optB88-vdW//rev-vdW-DF2 predicts that the reaction Ru(CH2CHCHCH)* → Ru* + CH2CHCHCH* on Ru(0001) (remark: this method puts whole depositions too far uphill) has a reaction energy (each species adsorbed separately) of -0.19 eV.